Simulation summary

Compound & Symmetry & Method & Result \\
\hline
Y-Ni-Pt-In compound Y$_2$Ni$_3$PtIn$_2$ & P3m1 & r²SCAN & mean Bader basin volume (Y) 14.9 Å³; mean Bader basin volume (Ni) 17.0 Å³; mean Bader basin volume (Pt) 25.2 Å³; mean Bader basin volume (In) 20.2 Å³ \\
Cu-Au-Al compound Cu$_7$Au$_3$Al$_4$ & C2/m & r²SCAN & mean Bader basin volume (Cu) 13.7 Å³; mean Bader basin volume (Au) 22.3 Å³; mean Bader basin volume (Al) 7.6 Å³ \\
Ba$_2$As$_3$ (barium arsenide) & P2$_1$/c & r2SCAN+rVV10 & mean Bader basin volume (Ba) 28.2 Å³; mean Bader basin volume (As) 32.5 Å³ \\
Mg-Zr-Pd compound MgZr$_2$Pd$_3$ & P4/mmm & r²SCAN & mean Bader basin volume (Mg) 5.9 Å³; mean Bader basin volume (Zr) 14.2 Å³; mean Bader basin volume (Pd) 24.1 Å³ \\